DFT results

crystal & space group & case & theory & remark & result \\
\hline
ScRu3C & Pm-3m & - & TASK & not checked against measurements & product of bulk resistivity and electron mean free path, ρ₀λ, for constant mean free path 12.4 ×10⁻¹⁶ Ω m² \\
SrZn2Ge2 & I4/mmm & r2SCAN structure & DFT-HSE06 & - & (ρ₀λ)_a, constant mean free path 29.6 ×10⁻¹⁶ Ω m²; resistivity–mean free path product for transport along c, constant-λ approximation 42.0 ×10⁻¹⁶ Ω m²; ρ·λ (constant-MFP model, with ρ taken as 3/Tr σ) 32.8 ×10⁻¹⁶ Ω m² \\
HfI3 & P63/mcm & r2SCAN structure & LAK & without dispersion, so weakly bound layers or chains may lie too far apart & (ρ₀λ)_a, constant mean free path 217 ×10⁻¹⁶ Ω m²; resistivity–mean free path product for transport along c, constant-λ approximation 30.0 ×10⁻¹⁶ Ω m²; ρ·λ (constant-MFP model, with ρ taken as 3/Tr σ) 70.6 ×10⁻¹⁶ Ω m² \\
β1-Cu3Al & - & - & DFT-PBEsol & not checked against measurements; the lattice has imaginary phonons at 295 K in one or more functionals & product of bulk resistivity and electron mean free path, ρ₀λ, for constant mean free path 7.12 ×10⁻¹⁶ Ω m² \\
Ni2Zn3Ge & Fd-3m & r2SCAN structure & DFT-PBEsol & - & product of bulk resistivity and electron mean free path, ρ₀λ, for constant mean free path 13.0 ×10⁻¹⁶ Ω m² \\
IrIn3 & Pnma & r2SCAN structure, axes c < a < b & DFT-HSE06 & - & (ρ₀λ)_a, constant mean free path 22.6 ×10⁻¹⁶ Ω m²; ρ₀λ product along b (constant mean free path approximation) 21.2 ×10⁻¹⁶ Ω m²; resistivity–mean free path product for transport along c, constant-λ approximation 23.0 ×10⁻¹⁶ Ω m²; ρ·λ (constant-MFP model, with ρ taken as 3/Tr σ) 22.2 ×10⁻¹⁶ Ω m² \\
CaPdIn4 & Cmcm & r2SCAN structure, axes a < c < b & DFT-PBEsol & - & (ρ₀λ)_a, constant mean free path 13.1 ×10⁻¹⁶ Ω m²; ρ₀λ product along b (constant mean free path approximation) 19.8 ×10⁻¹⁶ Ω m²; resistivity–mean free path product for transport along c, constant-λ approximation 16.6 ×10⁻¹⁶ Ω m²; ρ·λ (constant-MFP model, with ρ taken as 3/Tr σ) 16.0 ×10⁻¹⁶ Ω m² \\
LuNiPb & P-62m & r2SCAN structure & LAK & - & (ρ₀λ)_a, constant mean free path 60.6 ×10⁻¹⁶ Ω m²; resistivity–mean free path product for transport along c, constant-λ approximation 10.5 ×10⁻¹⁶ Ω m²; ρ·λ (constant-MFP model, with ρ taken as 3/Tr σ) 23.4 ×10⁻¹⁶ Ω m² \\
BaIr2P2 & I4/mmm & r2SCAN structure & LAK & - & (ρ₀λ)_a, constant mean free path 14.4 ×10⁻¹⁶ Ω m²; resistivity–mean free path product for transport along c, constant-λ approximation 16.5 ×10⁻¹⁶ Ω m²; ρ·λ (constant-MFP model, with ρ taken as 3/Tr σ) 15.1 ×10⁻¹⁶ Ω m² \\
ZrNi4Zn & F-43m & r2SCAN structure & DFT-r2SCAN & - & product of bulk resistivity and electron mean free path, ρ₀λ, for constant mean free path 16.4 ×10⁻¹⁶ Ω m² \\
TiAl3-type NbGa3 & - & r2SCAN structure & DFT-HSE06 & - & (ρ₀λ)_a, constant mean free path 66.9 ×10⁻¹⁶ Ω m²; resistivity–mean free path product for transport along c, constant-λ approximation 58.4 ×10⁻¹⁶ Ω m²; ρ·λ (constant-MFP model, with ρ taken as 3/Tr σ) 63.8 ×10⁻¹⁶ Ω m² \\
delta′-Al3Li & Pm-3m & - & DFT-HSE06 & not checked against measurements & product of bulk resistivity and electron mean free path, ρ₀λ, for constant mean free path 8.26 ×10⁻¹⁶ Ω m² \\